DFT (r2SCAN) predicts that a (11-20)-oriented surface of InAlO3 (space group R3c, rhombohedral) (thickness t = 5.1 Å) has an electron affinity (EA) of 4.44 eV. r²SCAN+D3(BJ) gives a two-dimensional crystal of GeP (space group P-3m1, trigonal) (3L) an electron affinity (EA) of 4.56 eV.